{"compound": "V₃B₂", "space_group": "P4/mbm, tetragonal", "system": "(1 1 1) surface", "method": "r2SCAN", "specific surface energy [J/m²]": 3.81}
{"compound": "Er₄CdS₂", "space_group": "Cmcm, orthorhombic", "system": "(1 3 1) surface", "method": "r2SCAN", "specific surface energy [J/m²]": 1.08}
{"compound": "RuO2", "space_group": "P42/mnm", "system": "(110) surface", "method": "r2SCAN", "specific surface energy [J/m²]": 1.25}
{"compound": "TaWB", "space_group": "P4/mbm", "system": "(101) surface", "method": "r2SCAN", "specific surface energy [J/m²]": 3.52}
{"compound": "Tc4FeAl5", "space_group": "Pmmm", "system": "(015) surface", "method": "r2SCAN", "specific surface energy [J/m²]": 1.77}
{"compound": "MgCd₂Te₃", "space_group": "Cc, monoclinic", "system": "(3 3 1̄) surface", "method": "r2SCAN", "specific surface energy [J/m²]": 0.31}
{"compound": "zircon-type YCrO₄", "system": "(1 0 0) surface", "method": "r2SCAN", "specific surface energy [J/m²]": 0.59}
{"compound": "Ba₂AuBi", "space_group": "Fm3̄m, cubic", "system": "(1 1 1) surface", "method": "r2SCAN+rVV10", "specific surface energy [J/m²]": 0.55}